| Compound | Symmetry | System | Theory | Result |
|---|---|---|---|---|
| B4 Co1 Np1 | No. 139 | - | r²SCAN | density 9.41 g/cm³; decomposition energy ΔEd (compound minus competing phases) -17 meV atom⁻¹; crystal binding energy relative to isolated atoms 6.17 eV atom⁻¹; density of states at the Fermi level 0.45 per eV per atom |
| B6 Cr1 Re1 Ta1 | No. 156 | non-spin-polarized | r²SCAN | density 10.08 g/cm³; crystal binding energy relative to isolated atoms 6.70 eV atom⁻¹; density of states at the Fermi level 0.29 per eV per atom |
| Co2 Ni1 Pt1 | No. 74 | - | r²SCAN | density 12.76 g/cm³; decomposition energy ΔEd (compound minus competing phases) 77 meV atom⁻¹; crystal binding energy relative to isolated atoms 4.98 eV atom⁻¹; density of states at the Fermi level 0.72 per eV per atom |
| Mn1 O4 V1 | No. 74 | - | r²SCAN+U | density 4.20 g/cm³ |
| Fe4 O5 | No. 63 | - | r²SCAN | density 5.75 g/cm³; decomposition energy ΔEd (compound minus competing phases) 95 meV atom⁻¹; crystal binding energy relative to isolated atoms 5.15 eV atom⁻¹; density of states at the Fermi level 0.23 per eV per atom |
| Ba3 Dy4 O9 | No. 143 | - | r²SCAN | density 7.31 g/cm³; decomposition energy ΔEd (compound minus competing phases) 17 meV atom⁻¹ |
| Bi2 Pb1 Rb2 Sr4 | No. 164 | - | r²SCAN | density 4.52 g/cm³; decomposition energy ΔEd (compound minus competing phases) 13 meV atom⁻¹; crystal binding energy relative to isolated atoms 2.58 eV atom⁻¹ |
| TlSnCl₃ (thallium tin trichloride) | No. 62 | - | GGA-PBE | density 4.11 g/cm³; decomposition energy ΔEd (compound minus competing phases) 11 meV atom⁻¹; crystal binding energy relative to isolated atoms 2.96 eV atom⁻¹ |
| Cu2 Na1 O4 Y1 | No. 65 | - | r²SCAN+rVV10 | density 5.55 g/cm³; decomposition energy ΔEd (compound minus competing phases) 25 meV atom⁻¹; crystal binding energy relative to isolated atoms 5.07 eV atom⁻¹ |
| P4 S12 | No. 1 | - | r²SCAN+D4 | density 1.76 g/cm³; decomposition energy ΔEd (compound minus competing phases) 118 meV atom⁻¹ |
| Co1 Rb1 S2 | No. 15 | - | r²SCAN | density 3.31 g/cm³; decomposition energy ΔEd (compound minus competing phases) 13 meV atom⁻¹; crystal binding energy relative to isolated atoms 3.68 eV atom⁻¹; density of states at the Fermi level 0.25 per eV per atom |
| Ag1 Mn3 Rb1 Se4 | No. 35 | - | r²SCAN+rVV10 | density 4.46 g/cm³; decomposition energy ΔEd (compound minus competing phases) 38 meV atom⁻¹; crystal binding energy relative to isolated atoms 3.69 eV atom⁻¹ |